First-principles data

With HSE06, we obtain for Sr₂TaNbN₂O₄ (P4cc) (at 5 GPa) a change in volume of -3.437 %.
With r²SCAN, we obtain for Ta₂TiSi₂C₅ (P3m1) (at 20 GPa) a change in volume of -8.086 %.
With PBEsol, we obtain for NiZrGeAs (P4/nmm) (at 2 GPa) a change in volume of -1.353 %.
Calculations on Au₅Zn₄Ge (P4/mmm) (at 4 GPa) with PBEsol yield a change in volume of -2.756 %.